Within r2SCAN+rVV10, Fr2Nd2MgCdPo6(0001) surface [P3m1, no. 156] is found to have a surface energy of 0.4 J/m2.
Rb2SrMn4P4 [R-3m, no. 166] was studied in HSE06, where its calculated band gap equals 0.0 eV.
Mo5B3(112) surface [I4/mcm, no. 140] was studied in r2SCAN, where its surface energy equals 3.0 J/m2.
Within r2SCAN, Ti4Co2Pd3Sn4 [P42/nmc, no. 137] (remark: the magnetic order is undecided) is found to have a net moment of 0.2 μB/atom.
HgCoF6 [Fm-3m] was studied in r2SCAN, where its energy of formation equals -1.7 eV/atom.
Within r2SCAN, AlSnF7 [Cmcm] is found to have a density of 4.24 g/cm³, an energy above competing phases of 64 meV/atom and a cohesive energy of 4.56 eV/atom.
Mn9CoGe4(110) surface [I222, no. 23] was studied in r2SCAN, where its work function equals 4.4 eV.
Within r2SCAN, Nb7C2 [I4/mmm, no. 139] is found to have a calculated band gap of 0.0 eV.